compound  symmetry  method  energy of formation [eV per atom]
LaNd3O6  R-3  HSE06 hybrid DFT  -3.4